According to HSEsol, orthorhombic Zn16Be16OTe31 [Imm2] has a calculated band-gap energy (incl. SOC) of 2.15 eV, a D_calc of 5.40 g cm⁻³ and a ΔE vs. competing phases of 77 meV/atom.

According to DFT-r2SCAN, the (101) surface plane of triclinic Li2Mg2Ag5 [P-1] has a work function φ of 3.47 eV.

At the DFT-HSE06 level, PbGe2O6 [P42/mnm] shows a calculated direct band gap of 1.86 eV.

According to r2SCANh, ilmenite-type ZnGeO3 has a calculated electronic band gap of 4.27 eV.

According to r2SCAN+rVV10, triclinic IrWSb4C6O6F26 [P1] has an enthalpy of formation of -1.92 eV/atom.

According to r2SCAN+U, monoclinic MgMn2(PO4)2 [P21/c] has an enthalpy of formation of -2.60 eV/atom.

At the DFT-HSE06 level, trigonal In12Sb(PF6)11F6 [P-3m1] shows a calculated electronic band gap of 4.92 eV.

At the DFT-r2SCAN level, monoclinic PrNi3Sb2 [C2/m] (remark: 4f moments left out; the magnetic order is undecided) shows a largest atom-resolved magnetic moment of 0.19 Bohr magnetons, a net magnetization of 0.02 T, a magnitude of the spin polarization at the Fermi level of 19 % and an energy advantage of parallel spin alignment over the best alternative arrangement of -1 meV per magnetic atom.

At the r2SCAN+rVV10 level, the (211) surface plane of tetragonal CsPb2Cl5 shows a surface energy σ of 0.34 J m⁻².

According to r2SCAN+rVV10, the (121) surface of Sb2TeS5 [Pmmn] (remark: perhaps lowered by a distortion) has a surface energy σ of 0.25 J m⁻².

At the r2SCAN+rVV10 level, the (111) surface plane of cubic La3YO [Pm-3m] shows a surface energy σ of 1.07 J m⁻².

At the r2SCAN+rVV10 level, Cu4Zn3Ga2 [R-3m] shows a mean atomic volume of 13.4 Å³/atom.

At the DFT-r2SCAN level, the (010) surface plane of monoclinic Co3PbSn5 [C2/m] shows a surface energy σ of 0.94 J m⁻².

At the DFT-r2SCAN level, V2Mn3Ga [P-3m1] (elements: metals) shows a formation energy of the most stable exchange antisite pair of 0.17 eV.

At the DFT-r2SCAN level, the (021) surface of Pb8In15GaO40 [Cm] shows a surface energy σ of 0.75 J m⁻².

According to DFT-r2SCAN, hexagonal La3Pd3Au2 [P-62m] has a bulk elastic modulus of 88 GPa.